Simulation summary

crystal	space group	system	method	remark	result
SiF4 on the (0001) surface of θ-TaN with a full NH layer in the positions of the next N	-	molecular adsorption, coverage 1.12 nm⁻²	r²SCAN+rVV10	an idealized termination	Bader charge on the adsorbate (net, positive for electron loss) -0.03 e; ΔΦ 0.05 eV
Ge replacing Al at the 180° (10-10) DW in wurtzite-phase AlN	-	zigzag inversion domain wall IDB*, defect charge +1, one defect in every 93 Å² of wall plane, wall held planar throughout its motion	HSE06 on r²SCAN+rVV10 geometries	not checked against measurements; uncorrected for its images' field, which can attract the wall	energy barrier for the domain wall to step through the defect in the easier direction 3.316 eV; domain-wall step barrier through the defect, harder direction 3.447 eV; Ea for domain-wall motion past the defect (overall, easy direction) 3.429 eV; overall energy barrier for the domain wall to pass the defect, harder direction 3.447 eV
Ca and Zr co-doped wurtzite AlN (4.17% and 4.17% of cation sites, respectively)	-	zero external stress, random alloy modelled by one Al44Ca2Zr2N48 SQS	DFT (PBEsol)	-	static dielectric constant in the c-plane, strain-clamped 8.85; ε∥(0) for E ∥ c at fixed strain 11.02
Cu(100), with half a layer of Cl in fourfold hollows (c(2×2))	-	recoil ejection of Cl from the surface, outermost surface Cl, 4-fold coordinated to Cu, kicked straight out along the normal, lateral cell area 1.01 nm², 0 K	r²SCAN molecular dynamics	not checked against measurements	outward kinetic energy of escaped chlorine (estimated, 5.098 eV recoil) 1.54 eV
CCCC_ad → 2 C2_ad on Mo(321)	-	-	rev-vdW-DF2	this method missed its lab check	energy barrier for the surface reaction from the adsorbed initial state 0.23 eV
O replacing N at the 180° (21-30) DW in wurtzite-phase AlN	-	IDB* wall with one kink per 2.5 unit cells, moving by kink propagation, q = +1, wall area per defect 123 Å²	r²SCAN+rVV10	not checked against measurements; uncorrected for its images' field, which can attract the wall	binding energy between defect and domain wall, Eb > 0 for attraction 0.143 eV; magnitude of the defect energy difference between the two domains 0.000 eV
cubic Al3Sc	Pm-3m, #221	freestanding [111]-oriented nanowire, 0.61 nm in diameter,, wire stoichiometry Al9Sc3, 12 atoms in the 1D unit cell	PBEsol on rescaled r²SCAN geometries	functionals differ widely on its moments	maximum atomic magnetic moment 0.12 μ_B; min. on-site moment μ_min (negative if antiparallel to μ_max) 0.00 μ_B; net magnetic moment per 12-atom cell (sum of atomic moments) 0.48 μ_B
the gas-phase reaction SnMe2Cl2 → SnMeCl2 + Me	-	-	a collision-limit estimate on ωB97M(2)//PBE0-D3(BJ)	not checked against measurements	upper-limit estimate of log10(k∞ / s⁻¹) at T = 200 °C -13.8; upper-limit estimate of log10(k∞ / s⁻¹) at T = 300 °C -8.1; upper-limit estimate of log10(k∞ / s⁻¹) at T = 400 °C -4.2
a-InGaZnO4 (cooling rate 270 K/ps)	-	Zn atom (bonded to 4 O; 3.99 Å from the defect) at an O vacancy holding two H (charge 0; as two H on metals; the missing O was bonded to 1 In, 1 Ga and 2 Zn; nearest metals Ga at 1.9 Å, Zn at 2.1 Å, Zn at 3.1 Å, In at 3.3 Å and In at 3.4 Å)	HSE06 on r²SCAN geometries	such values missed their lab check; a learned potential made the glass; includes a lasting rearrangement of the glass	C_Q(⁶⁷Zn) -15.7 MHz
free-standing (001) slab of polar orthorhombic (Pca21) Hf0.5Zr0.5O2 with 6 cation layers	-	each surface loses 1 O per 26 Å² cell and gains 2 Cl per atom lost, polar direction c, Hf and Zr ordered in alternate layers, face polarities refer to the film as cut	r²SCAN+rVV10	not checked against measurements; the film left that phase as it relaxed, and what it became depends on the search	interlayer separation Δz between cation planes 1 and 2 (plane 1 at the positive polar surface) 2.365 angstrom; interlayer separation Δz between cation planes 2 and 3 (plane 1 at the positive polar surface) 2.829 angstrom; interlayer separation Δz between cation planes 3 and 4 (plane 1 at the positive polar surface) 2.313 angstrom; interlayer separation Δz between cation planes 4 and 5 (plane 1 at the positive polar surface) 2.832 angstrom; interlayer separation Δz between cation planes 5 and 6 (plane 1 at the positive polar surface) 2.333 angstrom
cluster of 2 W atoms on the bare MgO(100) surface	-	lowest-energy isomer identified, without surface reaction	HSE06+D3(BJ)//r²SCAN+rVV10	the same calculation in r2SCAN+rVV10 missed its lab check	cluster binding energy per atom vs. separated adatoms on the surface (positive = bound) 1.50 eV; reaction energy for cluster(N) → cluster(N−1) + isolated adatom, all adsorbed 3.00 eV; average binding energy per atom of the supported cluster, free-atom reference (positive = bound) 3.20 eV
diamond cubic Si	-	In_{Si}–Fe_{i} complex, charge 0, spin 3/2, about C2v symmetry, nucleus: Si with 4 Si at 2.35 to 2.36 Å, 4.57 Å from the atom with the most spin, mean of 2 alike	DD-PBE0 on HSE06 geometries	-	local spin population from Voronoi analysis 0.005 electrons